DFT results

Within MS2, KAs4O6Br (P6/mmm, hexagonal) (lattice parameters set to KAs4O6Cl values) is found to have an effective mass of electrons of 0.38 m_0. PtBe5 (F-43m, cubic) was studied in PBEsol, where its ΔEf equals -0.48 eV per atom.